| crystal | space group | case | theory | E_vac − E_F [eV] |
|---|---|---|---|---|
| La₄ThBi₅ | I4/m, #87 | (001) facet | r2SCAN+rVV10 | 3.5 |
| Sc3PdGa3 | C2/m | (20-1) surface | DFT (r2SCAN) | 3.5 |